First-principles data

According to DFT (r2SCAN), BaMg2Ag2 (I4/mmm, No. 139) has a formation energy from the elements of -0.21 eV atom⁻¹.
According to DFT (r2SCAN), Na2GdIO6 (P2_1/c, No. 14) has a formation energy from the elements of -1.80 eV atom⁻¹.
According to r2SCAN+U, HgPu(PO4)2 (C2/m, No. 12) has a formation energy from the elements of -2.47 eV atom⁻¹.
At the DFT (r2SCAN) level, Pd3GeSe (Pmc21) shows a formation energy from the elements of -0.35 eV atom⁻¹.
At the DFT (r2SCAN) level, Ba4Pd2Ag5 (P2/m, No. 10) shows a formation energy from the elements of -0.32 eV atom⁻¹.
At the DFT (r2SCAN) level, Y3Co6Ga2 (Im-3m) shows a formation energy from the elements of -0.26 eV atom⁻¹.
According to r2SCAN+rVV10, Tl2PbHfSe4 (C2/c) has a formation energy from the elements of -0.95 eV atom⁻¹.
At the DFT (r2SCAN) level, Ti2AuAl (P4/mmm, No. 123) shows a formation energy from the elements of -0.45 eV atom⁻¹.